Simulation summary

Within PET-OMAD-S (machine-learned potential), BeHgGeSe$_4$ (I-4) is found to have a lowest zone-center optical phonon frequency (negative if imaginary) of 51.42 cm-1.
NaReF$_6$ (R-3m) was studied in SevenNet-l3i5 (machine-learned potential), where its lowest zone-center optical phonon frequency (negative if imaginary) equals -80.66 cm-1.
Ni5AgCu4Al2 (Cm) was studied in MACE-MPA-0 (machine-learned potential), where its lowest zone-center optical phonon frequency (negative if imaginary) equals 95.04 cm-1.
Within rVV10, C$_{28}$H$_{14}$F$_2$N$_4$ (P-1) is found to have a lowest zone-center optical phonon frequency (negative if imaginary) of 48.35 cm-1.
Within DFT (PBEsol), eta-UO$_3$ (strained +5.4% in shear between [100] and [010]) is found to have a lowest zone-center optical phonon frequency (negative if imaginary) of 63.62 cm-1, a direction-averaged optical dielectric constant of 6.779 and a mean long-wavelength refractive index of 2.604.
Within PET-OMat-S (machine-learned potential), WRuCoAl (Pmmm) is found to have a lowest zone-center optical phonon frequency (negative if imaginary) of 72.35 cm-1.
Al$_6$AsSb$_5$ (Pmm2) was studied in PET-OMat-S (machine-learned potential), where its lowest zone-center optical phonon frequency (negative if imaginary) equals 48.46 cm-1.
ZrPdGe (P-6m2) was studied in hybrid DFT (HSE06), where its lowest zone-center optical phonon frequency (negative if imaginary) equals 106.0 cm-1.
Within hybrid DFT (HSE06), Hf$_5$Zn$_4$Al (P4/mmm) is found to have a lowest zone-center optical phonon frequency (negative if imaginary) of 53.10 cm-1.
cooperite (PtS) (ε$_{biax}$ = +1.5% in the (001) plane, all other strains zero) was studied in DFT-LDA, where its lowest zone-center optical phonon frequency (negative if imaginary) equals 103.3 cm-1.
Within DFT (PBEsol), AuAg$_4$In (Cmmm) is found to have a lowest zone-center optical phonon frequency (negative if imaginary) of 67.36 cm-1.
Within DFT (PBEsol), Heusler UNi$_2$In (ε$_{biax}$ = +3.6% in the (001) plane, all other strains zero) is found to have a lowest zone-center optical phonon frequency (negative if imaginary) of -69.13 cm-1.